Calculated properties

amorphous SiO2 with a methylated surface, used as a model of SiOCH, having 2.8 Si-CH3 and 1.4 OH per square nanometer, tris(acetylacetonato)ruthenium adsorbed on a full inhibitor layer of (dimethylamino)trimethylsilane (bound by SiMe3(NMe2) + H* → SiC3H9* + C2H7N; 0.7 per nm²), 10 Pa gas pressure, 1.45 nm² cell; transition-state theory on rev-vdW-DF2//r2SCAN+rVV10 (remark: not checked against measurements; crowded by its periodic images; one patch of a glass that a learned potential made; the slab may have a lower form; with estimated vibrations); log10 of the equilibrium fractional coverage by the intact molecule at 250 °C, ignoring reactions: -6.3